DFT results

| Crystal | Symmetry | Theory | Crystal density [g/cm^3] |
|---|---|---|---|
| CrGaO6Ta | P42nm | r²SCAN+U | 7.09 |